Simulation summary

DFT (r2SCAN) gives diffusion of the pair of substitutional S and a vacancy on Ir sites along the Σ5 (310)[001] symmetric tilt grain boundary in CsCl-type IrAl (remark: not checked against measurements; a lower path may exist) a migration barrier (along [001]) of 2.57 eV.
harmonic transition-state theory on rev-vdW-DF2 predicts that IrCl(CO)₃* dissociation into IrCl(CO)₂* and CO* on O-precovered Ir(111) (7.8 O/nm²) (surface cell area 1.03 nm²) (remark: this method missed its lab check on clean surfaces' barriers; the layer rearranges into a higher form than its reference, and a lower one may exist; may be too fast, as any rise to the separated fragments isn't counted) has a log10 of the forward rate constant in s⁻¹ (200 °C) of 8.6, a log10 of the forward rate constant in s⁻¹ (300 °C) of 9.3, a log10 of the forward rate constant in s⁻¹ (400 °C) of 9.8 and a log10 of the reaction probability per collision from the gas (300 °C, if the layer doesn't block it) of 0.0.
r2SCAN on PBEsol geometries gives randomly distributed substitutional Ar on W sites in W in Im-3m, #229 (N_defects/N_sites = 3.0/100) a rough share of the projected density of states at the Fermi level (on W) of 98 % and a rough share of the projected density of states at the Fermi level (on Ar) of 2 %.
r2SCAN+rVV10 gives a wurtzite AlN(0001) thin-film capacitor with its top and bottom Pt(111) electrodes shorted together (8 cation planes thick, fcc Pt strained to fit the film, single domain, with 1/3 O added for each outermost cation at its top interface, polarized away from the top interface, planes counted from the interface that the polarization points away from) (remark: not checked against measurements; an electrode reconstructed; an interface reacted) an out-of-plane polar cation-anion offset in cation plane 1 of 1.67 Å, an out-of-plane polar cation-anion offset in cation plane 2 of 0.59 Å, an out-of-plane polar cation-anion offset in cation plane 3 of 0.59 Å, an out-of-plane polar cation-anion offset in cation plane 4 of 0.59 Å, an out-of-plane polar cation-anion offset in cation plane 5 of 0.59 Å and an out-of-plane polar cation-anion offset in cation plane 6 of 0.59 Å.
DFT (LDA) predicts that Te-Ga-Ga-Se-Se-Ga-Ga-Te (bottom to top) Ga₂SeTe bilayer of GaSe-type layers in AbbA CbbC stacking (atomic planes listed from the bottom, A/B/C for anions and a/b/c for cations) (remark: not checked against measurements) has a valence band maximum relative to the vacuum above of -5.056 eV and a conduction band minimum relative to the vacuum above of -4.115 eV.
r2SCAN+rVV10 predicts that a loss peak (mostly the O-H stretch of hydrogen-bonded OH bonded to Si) in the infrared difference spectrum (after less before, reacting groups only, field normal to the surface, 20 cm-1 line width) of the step B-O-H* + Hf(NMe2)4 → B-O-Hf(NMe2)3* + HNMe2 (earlier: BCl3 binds at O-H and loses Cl as HCl, then H2O replaces the grafted group's Cl with OH, releasing HCl (twice)) on α-cristobalite SiO₂(101) surface with 4.9 single silanol groups per nm² (cell area 1.6 nm²) (remark: not checked against measurements; the product may have lower forms) has an infrared intensity lost (per cell, as that of one line of the same height) of 22 km/mol.
DFT (r2SCAN) gives an H atom (neighbours Ga at 1.66 Å (which has 3 O), Ga at 1.78 Å (4 O); nearest O at 2.60 and 2.62 Å) at an O vacancy holding one H (charge +1; as H on metal; the missing O was bonded to 3 Ga; nearest metals Ga at 1.7 Å, Ga at 2.1 Å, Ga at 2.2 Å, Ga at 3.4 Å and Ga at 3.6 Å) in amorphous In-Ga oxide (In:Ga = 1:5) (remark: such values missed their lab check, which had only other elements; a learned potential made the glass; the structure isn't a minimum in HSE06) a quadrupole coupling C_Q of ²H of 0.078 MHz and a field-gradient asymmetry η of 0.26.
HSE06 on r2SCAN+rVV10 geometries gives layered Al-doped Pca2₁ ZrO₂, Al on 6.25% of cation sites filling adjacent cation planes ⊥ b in turn, with compensating vacancies on 1.56% of O sites (Zr₃₀Al₂O₆₃ cell at zero stress, coherent polarization reversal along the Pbcm pathway, O ions moving across the cation planes) (remark: not checked against measurements) a switching barrier of 174.1 meV per formula unit.
r2SCAN+rVV10 predicts that Sb₂Te₃ in R-3m, #166 (tetradymite structure, tensile strain along [2-1-10], remaining stress components zero) (remark: past the first instability in r2SCAN+rVV10) has a distance between the Sb-Te neighbours that the load stretches most (at 27.5% tensile strain) of 3.369 Å.
HSE06 on r2SCAN geometries predicts that a Ga atom (bonded to 4 O; 2.90 Å from the defect) at an O vacancy holding one H (charge -1; as H on metal; the missing O was bonded to 1 In, 1 Ga and 1 Zn; nearest metals Ga at 1.7 Å, In at 2.0 Å, Zn at 2.2 Å, Ga at 3.2 Å and Ga at 3.7 Å) in amorphous multicomponent oxide with In, Ga and Zn cations in a mole ratio of 1:4:1 (remark: such values missed their lab check; a learned potential made the glass; metals trap two of the electrons, and in HSE06 such forms are almost never as stable as charge +1) has a quadrupole coupling C_Q of ⁷¹Ga of 17.6 MHz.
r2SCAN+rVV10 predicts that the reaction GeH3SiH3(g) + H* → SiH3* + GeH4(g) (exchange with a surface group; the molecule's Si atom gives one of its own H atoms to the leaving group, and takes the surface's) at a surface Si atom on Si(111):H (1.15 nm² supercell) (remark: so low a frequency is only rough) has a lower bound on the transition state's imaginary frequency of 105 cm-1.
rev-vdW-DF2//r2SCAN+rVV10 predicts that SiHMe3 adsorbed on bare GaN(10-10) (coverage 1.01 per nm², reacted: split into SiC2H7 (on N) and CH3 (on Ga), 1 Si-C bond opened) (remark: not checked against measurements; other products may be lower) has a reactive adsorption energy from the gas (negative if exothermic) of -2.47 eV.
r2SCAN ΔSCF on r2SCAN+rVV10 geometries gives a C atom (bonded to 3 H and Si) of intact adsorbed SiMe3Cl on AlN(0001) with 75% F coverage relative to the top-layer Al sites (surface coverage 1.00 nm⁻²) (remark: not checked against measurements; the slab has an unscreened polarization field; at best metastable, as a reacted form is lower; a bond of the surface opens) a core-level C 1s binding-energy shift (relative to C bonded to 3 H and Si in gaseous SiMe3Cl) of 0.59 eV, an initial-state part of the C 1s shift (relative to C bonded to 3 H and Si in gaseous SiMe3Cl) of 1.55 eV and a final-state (screening) part of the C 1s shift (relative to C bonded to 3 H and Si in gaseous SiMe3Cl) of -0.96 eV.
rev-vdW-DF2 predicts that adsorbed SiH₂I on CoSi(100) (mixed Co/Si termination, CO precoverage 3.4 nm⁻²) (surface cell area 1.17 nm²) (remark: this method missed its lab check on clean surfaces) has a formation energy (against SiH4(g), HI(g) and H2(g)) of -2.83 eV and a change in adsorption energy from the clean surface (positive if weaker) of -0.10 eV.
RPBE//rev-vdW-DF2 gives CHCCCH adsorbed on Al/Ru-terminated RuAl(110) (remark: the same calculation in rev-vdW-DF2 missed its lab check on binding energies) a harmonic free energy of adsorption at 10 Pa (200 °C) of -1.61 eV, a harmonic free energy of adsorption at 10 Pa (300 °C) of -1.32 eV and a harmonic free energy of adsorption at 10 Pa (400 °C) of -1.03 eV.
DD-PBE0 on HSE06 geometries predicts that a defect pair of substitutional magnesium on the boron site and substitutional carbon on the boron site in cubic BN (charge +1, spin 1/2, about Cs symmetry, nucleus: B with 4 N at 1.53 to 1.57 Å, 1.53 Å from the atom with the most spin, mean of 2 alike) has an isotropic ¹¹B hyperfine coupling a of -17.4 MHz, an axial ¹¹B hyperfine coupling b (A∥ = a + 2b) of 1.62 MHz, a quadrupole coupling eQVzz/h of ¹¹B of 0.40 MHz and a net spin on the atom (in its Voronoi cell) of -0.004 electrons.
PBEsol (partly with r2SCAN force constants) + T-matrix and Boltzmann transport gives As on O's site in wurtzite BeO in P63mc (neutral, 1 unpaired electron, 1e20 defects/cm³) (remark: the same calculation in r2SCAN missed its lab check; leaves out scattering by the defect's spin or reorientation; from a small supercell, whose images affect the defect strongly; rough, as an atom is too loosely held to be harmonic) a mean phonon-defect scattering rate from the force-constant change alone (3 THz) of 94 ns⁻¹, a mean phonon-defect scattering rate from the force-constant change alone (4 THz) of 52 ns⁻¹, a mean phonon-defect scattering rate from the force-constant change alone (6 THz) of 63 ns⁻¹, a mean phonon-defect scattering rate from the force-constant change alone (8 THz) of 190 ns⁻¹, a mean phonon-defect scattering rate from the force-constant change alone (12 THz) of 150 ns⁻¹ and a mean phonon-defect scattering rate from the force-constant change alone (16 THz) of 150 ns⁻¹.
r2SCAN+rVV10 predicts that a metal-ferroelectric-metal stack of (111)-oriented Pca2_1 ZrO₂ and V(111) electrodes at zero bias (monodomain film of 6 cation layers, body-centered cubic vanadium strained to match it, abrupt interfaces, cubic fluorite as the nonpolar reference) (remark: not checked against measurements; an electrode reconstructed) has an out-of-plane zero-field polarization of the structure in the film's middle (counted from cubic fluorite) of 33.4 μC/cm², an electric displacement field in the film's middle of 33.9 μC/cm² and an out-of-plane strain in the film's middle (relative to the bulk at the same in-plane lattice) of 0.2 %.
DFT (LDA) gives Ba-substituted Pbca Hf₀.₅Zr₀.₅O₂ (antipolar orthorhombic), Ba/(all cations) = 6.25%, compensating O vacancy site fraction = 3.12% (lattice-matched to the polar phase's (001) plane under 0% biaxial strain, own minimum-energy orientation, cation disorder from a single Hf₁₅Zr₁₅Ba₂O₆₂ SQS) (remark: not checked against measurements) an energy relative to the polar Pca21 film of -22.8 meV per formula unit.
BEEF-vdW on rev-vdW-DF2 geometries gives an ordered monolayer of the sulfonic acid C8H18O3S (R-SO3H → RSO3* + ½ H2, R = octyl) on bare (111)-oriented gold surface (remark: this kind of calculation missed its lab check; without the herringbone reconstruction) a packing density with the lowest energy per molecule (out of 3.43, 3.92 and 4.58) of 4.58 molecules/nm².
ωB97M-V//ωB97X-D3(BJ) predicts that the gas-phase ligand exchange IrCl(CO)3 + SiH2Cl2 → IrH(CO)3 + SiHCl3 (remark: not checked against measurements) has a reaction enthalpy at 298 K of -26.3 kJ/mol, a Gibbs energy of reaction at 100 °C and 1 bar of -27.3 kJ/mol, a Gibbs energy of reaction at 200 °C and 1 bar of -27.9 kJ/mol, a Gibbs energy of reaction at 300 °C and 1 bar of -28.6 kJ/mol and a Gibbs energy of reaction at 400 °C and 1 bar of -29.4 kJ/mol.
HSE06 on r2SCAN+rVV10 geometries predicts that polar orthorhombic (Pca21) Hf0.5Zr0.5O2 ((011) film at -1% biaxial strain, one quasi-random Hf16Zr16O64 cell, uniform polarization reversal with the polar and spacer layers swapping roles) (remark: not checked against measurements) has a switching barrier of 55.6 meV per formula unit.
HISS gives a defect pair of a silicon vacancy and substitutional nitrogen on the carbon site in 4H-SiC (C_h–Si_k site pair, total magnetization 1 μ_B (q = 0) and 2 μ_B (q = -1)) (remark: may be a broken-symmetry spin state; such values missed their lab check) an emission width at 0 K (electron capture at charge 0) of 0.33 eV and an emission width at 0 K (hole capture at charge -1) of 0.42 eV.
r2SCAN with HSE06 band edges gives substitutional barium on the indium site in InAl₃As₄ in P-43m, #215 (ordered alloy) (remark: this method missed its lab check) a highest stable charge of 1 e and a lowest stable charge of -1 e.
hybrid DFT (HSE06) predicts that a V_N carrying 2 extra H atoms near the Al₂O₃/Al₀.₂₅Ga₀.₇₅N(0001) heterointerface (Al₂O₃/Al₀.₂₅Ga₀.₇₅N interface 1, gallium-polar (0001) orientation of the Al₀.₂₅Ga₀.₇₅N, 1.5 Å into the Al₀.₂₅Ga₀.₇₅N) (remark: one site in one model; the passivant doesn't stay bonded at the defect; the defect moves or rebonds away from this site; an unsure charge correction; its depth differs with its charge; this method missed its lab check) has a transition level above valence band of Al0.25Ga0.75N (+5/+3) of 1.72 eV.
PW6B95-D3(BJ)//ωB97X-D3(BJ) gives the vapor-phase conversion of HfF₄ and BCl₃ into HfClF₃ and BCl₂F by exchange of ligands (remark: not checked against measurements) a transition-state enthalpy at 298 K (relative to the separated reactants, singlet path, step 2 of 2) of -40.6 kJ/mol.
HSE06 ΔSCF on r2SCAN geometries predicts that a Zn atom (neighbours O at 2.01, 2.08, 2.11, 2.13, 2.18 and 2.43 Å; nearest metal Ga at 2.77 Å; 3.75 Å from the defect) at an O vacancy (charge +2; the missing O was bonded to 3 In; nearest metals In at 2.5 Å, In at 2.6 Å, In at 3.0 Å, Zn at 3.2 Å and Zn at 3.4 Å) in amorphous multicomponent oxide with In, Ga and Zn cations in a mole ratio of 3:1:2 (remark: not checked against measurements; a learned potential made the glass; without the cell's charged background, about 0.2 eV higher per unit of positive charge) has a core-level Zn 2p binding-energy shift (relative to its element's mean in the defect-free film) of -0.15 eV.
rev-vdW-DF2 gives the reaction HCl* → Cl* + H* on Si-terminated IrSi(011) (axes b < a < c) precovered with 5.1 OH per nm² (surface cell area 1.57 nm²) a Cl-H distance in the transition state (breaking bond) of 1.44 Å, a magnitude of the transition state's imaginary frequency (rigid slab) of 81 cm-1, a net Bader charge on the adsorbate in the transition state of -0.14 e and a zero-point correction to the forward barrier of -0.08 eV.
RPBE//rev-vdW-DF2 predicts that the reaction EtCpH* → (EtCp)* + H* on Al-terminated NiAl(100) (EtCpH: 1-ethylcyclopentadiene) has an activation barrier from the adsorbed reactant of 0.81 eV and an energy of the transition state relative to the gas-phase reactant of -0.49 eV.
r2SCAN with HSE06 band edges gives Li on Mg's site in MgZn3Se4 in P-43m (an ordered alloy, with the pure elements as reservoirs) (remark: not checked against measurements) a formation energy with Fermi level in mid gap of 0.83 eV and a most stable charge with Fermi level in mid gap of -1 e.
r2SCAN+rVV10 gives the reaction Hf* + 4 F* → Hf vacancy + HfF4(g) at a top Hf atom (originally bonded to 6 F) on HfF4(-111) (1.78 nm² cell) (remark: not checked against measurements) a desorption energy of the etch product of 2.96 eV.
r2SCAN+rVV10 predicts that HfO₂ (polar orthorhombic, No. 29) doped with Y and W on 12.5% and 6.25% of the cation sites respectively (no applied stress, Hf₂₆Y₄W₂O₆₄ quasirandom supercell (one configuration), homogeneous reversal via polar-spacer layer interchange) (remark: this method missed its lab check; another path to the same state is lower; real films switch at far lower fields) has an intrinsic coercive field from the path's steepest slope (forward) of 12.4 MV/cm and an intrinsic coercive field from the path's steepest slope (backward) of 12.7 MV/cm.